DFT results

polar dissociation of an isolated BH3(CO) molecule to BH2(CO)⁺ and H⁻ by electron impact / B2GP-PLYP-D3(BJ)//ωB97X-D3(BJ) (remark: not checked against measurements) / reaction threshold energy from thermochemistry at 0 K: 11.22 eV